DFT results

When In₃Al₂AsSb₄ [C2, #5] is calculated with DFT-PBEsol, the median optical transition energy is 2.949 eV.

When tetragonal WO3 [P4/ncc] (+0.75% uniaxial strain along [001]) is calculated with DFT-r2SCAN, the median optical transition energy is 5.190 eV, the elastic strain energy is 0.268 meV atom⁻¹ and the applied uniaxial stress (σ > 0 for tension) is 1.163 GPa.